Computed values

Calculations on the neutral Ti vacancy (site 1 of 4) in Ti5Mo3C2N2 [C2, No. 5] (36-atom cell, from the pure elements) with r2SCAN+SOC (remark: doubtful: it includes the strain energy of another functional's geometry) yield a formation enthalpy of 3.2 eV.
With r2SCAN+rVV10, we obtain for a neutral Pd-on-Al antisite defect in PdNi3Ga3Al [R3, No. 146] (32-atom cell, from the pure elements) a formation enthalpy of 1.7 eV.
Calculations on the neutral Cd vacancy (site 4 of 4) in Cd7ZnS8 [Imm2, No. 44] (32-atom cell, from the pure elements) with DFT (r2SCAN) yield a formation enthalpy of 3.3 eV.
With DFT (PBEsol), we obtain for the neutral P vacancy (next to 7 Mg) in CaMg5P4 [P-3m1, No. 164] (40-atom cell, from the pure elements) a formation enthalpy of 3.1 eV.